Calculated properties

alpha-WB (DFT-r2SCAN optimised crystal structure) was studied in HSE06 + Boltzmann transport with a constant mean free path (remark: the same calculation in r2SCAN missed its lab check), where its weak-field ordinary Hall coefficient at 295 K with the magnetic field along the a axis equals -1.15 ×10⁻¹⁰ m³/C, its normal Hall coefficient at 295 K in a weak magnetic field parallel to c (negative for n-type conduction) equals -0.851 ×10⁻¹⁰ m³/C and its orientationally averaged weak-field ordinary Hall coefficient at 295 K equals -1.05 ×10⁻¹⁰ m³/C.
Within LAK + Boltzmann transport with a constant relaxation time, ZrAu$_{3}$ intermetallic (space group Pmmn) (r²SCAN geometry, a < c < b setting) (remark: the same calculation in r2SCAN missed its lab check on Hall coefficients for a constant mean free path; the mean Hall coefficient's sign depends on the scattering that is assumed; so anisotropic that a polycrystal's value can lie far from the mean) is found to have a weak-field ordinary Hall coefficient at 295 K with the magnetic field along the a axis of -3.36 ×10⁻¹⁰ m³/C, an ordinary Hall coefficient R$_{0}$ at 295 K in a weak field parallel to b (negative for electron-like carriers) of -1.24 ×10⁻¹⁰ m³/C, a normal Hall coefficient at 295 K in a weak magnetic field parallel to c (negative for n-type conduction) of -0.636 ×10⁻¹⁰ m³/C and an orientationally averaged weak-field ordinary Hall coefficient at 295 K of -1.74 ×10⁻¹⁰ m³/C.
Within PBEsol + Boltzmann transport with a constant mean free path, the niobium selenide Nb$_{5}$Se$_{4}$ (space group I4/m) (DFT-r2SCAN optimised crystal structure) (remark: the same calculation in r2SCAN missed its lab check) is found to have a weak-field ordinary Hall coefficient at 295 K with the magnetic field along the a axis of -0.939 ×10⁻¹⁰ m³/C, a normal Hall coefficient at 295 K in a weak magnetic field parallel to c (negative for n-type conduction) of -5.39 ×10⁻¹⁰ m³/C and an orientationally averaged weak-field ordinary Hall coefficient at 295 K of -2.42 ×10⁻¹⁰ m³/C.
Within r²SCAN + spin-orbit coupling + Boltzmann transport with a constant relaxation time, RbHg$_{2}$ intermetallic (space group Imma) (r²SCAN geometry, a < b < c setting) (remark: the same calculation in r2SCAN missed its lab check on Hall coefficients for a constant mean free path) is found to have a weak-field ordinary Hall coefficient at 295 K with the magnetic field along the a axis of -6.05 ×10⁻¹⁰ m³/C, an ordinary Hall coefficient R$_{0}$ at 295 K in a weak field parallel to b (negative for electron-like carriers) of -7.23 ×10⁻¹⁰ m³/C, a normal Hall coefficient at 295 K in a weak magnetic field parallel to c (negative for n-type conduction) of -3.99 ×10⁻¹⁰ m³/C and an orientationally averaged weak-field ordinary Hall coefficient at 295 K of -5.75 ×10⁻¹⁰ m³/C.
Ca5Pb3 (space group P63/mcm) (r2SCAN structure) was studied in PBEsol + Boltzmann transport with a constant relaxation time (remark: the same calculation in r2SCAN missed its lab check on Hall coefficients for a constant mean free path; so anisotropic that a polycrystal's value can lie far from the mean), where its weak-field ordinary Hall coefficient at 295 K with the magnetic field along the a axis equals -1.43 ×10⁻¹⁰ m³/C, its normal Hall coefficient at 295 K in a weak magnetic field parallel to c (negative for n-type conduction) equals -29.5 ×10⁻¹⁰ m³/C and its orientationally averaged weak-field ordinary Hall coefficient at 295 K equals -10.8 ×10⁻¹⁰ m³/C.
YNiGa$_{2}$ intermetallic (space group Cmcm) (r²SCAN geometry, a < c < b setting) was studied in HSE06 + Boltzmann transport with a constant relaxation time (remark: the same calculation in r2SCAN missed its lab check on Hall coefficients for a constant mean free path; so anisotropic that a polycrystal's value can lie far from the mean), where its weak-field ordinary Hall coefficient at 295 K with the magnetic field along the a axis equals 0.752 ×10⁻¹⁰ m³/C, its ordinary Hall coefficient R$_{0}$ at 295 K in a weak field parallel to b (negative for electron-like carriers) equals 3.70 ×10⁻¹⁰ m³/C, its normal Hall coefficient at 295 K in a weak magnetic field parallel to c (negative for n-type conduction) equals 3.82 ×10⁻¹⁰ m³/C and its orientationally averaged weak-field ordinary Hall coefficient at 295 K equals 2.76 ×10⁻¹⁰ m³/C.
Within r²SCAN + Boltzmann transport with a constant mean free path, ThCr2Si2-type BaRh$_{2}$As$_{2}$ (DFT-r2SCAN optimised crystal structure) (remark: this method missed its lab check; the mean Hall coefficient's sign depends on the scattering that is assumed) is found to have a weak-field ordinary Hall coefficient at 295 K with the magnetic field along the a axis of -0.670 ×10⁻¹⁰ m³/C, a normal Hall coefficient at 295 K in a weak magnetic field parallel to c (negative for n-type conduction) of -0.847 ×10⁻¹⁰ m³/C and an orientationally averaged weak-field ordinary Hall coefficient at 295 K of -0.729 ×10⁻¹⁰ m³/C.
C14 LaOs$_{2}$ (DFT-r2SCAN optimised crystal structure) was studied in PBEsol + Boltzmann transport with a constant mean free path (remark: the same calculation in r2SCAN missed its lab check; a component's sign depends on the scattering that is assumed), where its weak-field ordinary Hall coefficient at 295 K with the magnetic field along the a axis equals -0.237 ×10⁻¹⁰ m³/C, its normal Hall coefficient at 295 K in a weak magnetic field parallel to c (negative for n-type conduction) equals -0.733 ×10⁻¹⁰ m³/C and its orientationally averaged weak-field ordinary Hall coefficient at 295 K equals -0.402 ×10⁻¹⁰ m³/C.